With r²SCAN-D4//ωB97X-D3(BJ), we obtain for the gas-phase dissociative electron attachment e⁻ + HfF(NMe2) → HfF + NMe2⁻ (remark: not checked against measurements) a thermodynamic threshold energy at 0 K of 3.27 eV. Calculations on a free-standing [100] NW (diameter 0.87 nm) of PtAl in P213 (longitudinal transport at 300 K, one 20-atom Al10Pt10 unit per period) with r2SCAN (remark: not checked against measurements) yield a ballistic conductance for a Fermi level shift of -0.2 eV of 3.18 G₀, a ballistic conductance for a Fermi level shift of -0.1 eV of 3.23 G₀, a ballistic conductance for a Fermi level shift of +0.1 eV of 2.97 G₀ and a ballistic conductance for a Fermi level shift of +0.2 eV of 2.53 G₀.